DFT results

compound, functional, remark, result
Σ99 (557)[1-10] symmetric tilt grain boundary in diamond-cubic Si, GGA-PBEsol, not checked against measurements; a lower structure may exist; may depend on the cell's size, grain boundary energy 0.409 J/m²
Σ3 [1-10] (110)/(114) asymmetric tilt boundary in CsCl-type NiAl, RPBE, not checked against measurements, grain boundary energy 0.682 J/m²
twin boundary on the (21-31) plane of WC-type TaN, r²SCAN, not checked against measurements, grain boundary energy 2.895 J/m²; excess volume per area 0.50 Å
the Σ55 (756)[11-2] symmetric tilt grain boundary in bcc W, RPBE, the same calculation in r2SCAN missed its lab check, grain boundary energy 2.435 J/m²
Σ75 (7-51)[11-2] symmetric tilt grain boundary in fcc Cu, GGA-PBEsol, the same calculation in r2SCAN missed its lab check, grain boundary energy 0.738 J/m²
asymmetric 50° (1 2 -5)/(-1 1 -4) bicrystal boundary in Ru2Al3 (Os2Al3 prototype), r²SCAN, not checked against measurements, grain boundary energy 1.82 J/m²
"CSL Σ3 asymmetric tilt grain boundary (55-1)/(117), common axis [1-10], in fcc silver", GGA-PBEsol, the same calculation in r2SCAN missed its lab check; a lower structure may exist, grain boundary energy 0.377 J/m²
Σ = 3 [1-10] (771)//(113) asymmetrical tilt boundary in NaCl-type TiN, RPBE, not checked against measurements, grain boundary energy 1.382 J/m²
Σ5 (310) twin boundary in B20 CoSi, r²SCAN, not checked against measurements, grain boundary energy 1.227 J/m²; excess volume per area 0.27 Å
[1-100] symmetric tilt grain boundary with (22-41) boundary plane in hcp Zr, RPBE, the same calculation in r2SCAN missed its lab check; may depend on the cell's size; the boundary is a wide layer, grain boundary energy 0.532 J/m²
Σ = 3 [1-10] (771)//(113) asymmetrical tilt boundary in NaCl-type MgO, r²SCAN, not checked against measurements, grain boundary energy 1.913 J/m²; excess volume per area 0.42 Å
(-113) twin boundary of monoclinic HfO2, GGA-PBEsol, not checked against measurements; may depend on the cell's size, grain boundary energy 1.282 J/m²
Σ7 (111) twist grain boundary in fluorite CoSi2, RPBE, not checked against measurements; may include another fault beside the boundary; a lower structure may exist, grain boundary energy 0.973 J/m²
[1-100] symmetric tilt grain boundary with (11-29) boundary plane in hcp Ru, GGA-PBEsol, the same calculation in r2SCAN missed its lab check, grain boundary energy 2.294 J/m²
Σ11 (332) STGB with a [1-10] tilt axis in fcc Rh, GGA-PBEsol, the same calculation in r2SCAN missed its lab check, grain boundary energy 1.312 J/m²
asymmetric 44.4° grain boundary (1 -11 5)/(-1 -1 1) (Σ21) in bcc Mo, GGA-PBEsol, not checked against measurements, grain boundary energy 2.12 J/m²
asymmetric (-5 5 -2)/(-1 1 1) interface between θ-CuAl2 grains misoriented by 61°, r²SCAN, not checked against measurements; sensitive to the k-points, grain boundary energy 0.25 J/m²
asymmetric 43.1° grain boundary (3 -15 5)/(13 -9 3) (Σ37) in fcc Ir, r²SCAN, not checked against measurements, grain boundary energy 1.87 J/m²
Σ7 (321)[-111] symmetric tilt grain boundary in rock-salt ZrN, r²SCAN, not checked against measurements, grain boundary energy 2.293 J/m²; excess volume per area 0.50 Å
Σ61 (650)[001] symmetric tilt grain boundary in fcc Al, RPBE, the same calculation in r2SCAN missed its lab check, grain boundary energy 0.312 J/m²
the Σ25 (430)[001] symmetric tilt grain boundary in diamond-cubic Ge, HSE, not checked against measurements; may depend on the cell's size, grain boundary energy 0.541 J/m²
[1-210] symmetric tilt grain boundary with (10-11) boundary plane in hcp Os, r²SCAN, this method missed its lab check, grain boundary energy 0.770 J/m²; excess volume per area 0.06 Å
"asymmetric tilt GB with tilt axis [110], misorientation angle 12.7° and boundary planes (-6 6 7) and (-7 7 5) in CsCl-type RuAl", RPBE, not checked against measurements, grain boundary energy 1.25 J/m²
the Σ3 (110) twist grain boundary in diamond-cubic C, HSE, not checked against measurements, grain boundary energy 4.382 J/m²